Calculated properties

Within HSE06 hybrid DFT, VPtS$_3$Te in P3m1 is found to have a density of states within about 0.2 eV of the Fermi energy of 0.152 states/eV per atom, a spin polarization P close to the Fermi level of 49.47 % and a highest spin magnetic moment among all atomic sites of 1.657 μ_B.
K$_2$CaCd$_2$Te$_4$ in C2/m was studied in HSE06 hybrid DFT (remark: doubtful: it includes the strain energy of another functional's geometry), where its ΔH$_f$ equals -1.09 eV atom⁻¹.
scheelite-type zirconium orthogermanate was studied in HSE06 hybrid DFT, where its computed E$_g$^dir equals 5.949 eV.
Within r2SCAN meta-GGA, CoO in P42/mmc (on the lattice of CrO) (remark: doubtful: the cells may be in different spin or electronic states, so their differences needn't come from the stated change) is found to have a density of states within about 0.2 eV of the Fermi energy of 0.438 states/eV per atom, a Fermi velocity averaged over the Fermi surface of 2.067 10⁵ m/s and a spin polarization P close to the Fermi level of 15.89 %.
Cd$_2$Fe$_3$Si in R$\bar{3}$m (+2.4% (0001) biaxial strain) was studied in DFT-LDA (remark: doubtful), where its E$_{strain}$ equals 12.51 meV atom⁻¹.
Within PBE0, RbGaH$_4$ in F$\bar{4}$3m (-0.5% (111) biaxial strain) is found to have a computed E$_{gap}$ of 6.62 eV.
Within HISS, Hf$_4$PtPd in P4/mmm (remark: without LO-TO splitting) is found to have a highest Γ-point phonon frequency of 174 cm^-1.
Within GGA-PBEsol, ordered AlP$_{0.75}$Sb$_{0.25}$ in P3m1 (keeping the Ga$_4$P$_3$Sb lattice) is found to have a lowest zone-center optical phonon frequency (negative if imaginary) of 47.10 cm^-1.
Within r2SCAN meta-GGA, CaAsN in P2$_1$/m is found to have a volume per atom of 18.4 Å³ per atom.
CaPdAg in Imma was studied in HSE06 hybrid DFT, where its ΔH$_f$ equals -0.55 eV atom⁻¹.
Within r2SCAN meta-GGA, NiAs-type PtBi in P63/mmc is found to have a density of states within about 0.4 eV of the Fermi energy of 0.474 states/eV per atom and a max. Γ phonon freq. (computed cell) of 125.9 cm^-1.
Within GGA-PBEsol, AgSnGaF$_6$ in P312 (pressure: 15 GPa) (remark: without LO-TO splitting) is found to have a highest Γ-point phonon frequency of 555 cm^-1.
LaSn in Cmcm was studied in r2SCAN meta-GGA (remark: without LO-TO splitting), where its highest Γ-point phonon frequency equals 142 cm^-1.
Within r2SCAN meta-GGA, Nb3NiMo4 in P4/mmm is found to have a lowest zone-center optical phonon frequency (negative if imaginary) of 60.57 cm^-1.
ordered Hg$_{0.2}$Zn$_{0.8}$S$_{0.2}$Te$_{0.8}$ in I$\bar{4}$ was studied in MACE-MPA-0 (machine-learned potential), where its volume per atom equals 28.8 Å³ per atom.
Within HSE06 hybrid DFT, Ge$_6$STe$_5$ in P$\bar{3}$m1 is found to have a computed E$_{gap}$ of 0.46 eV.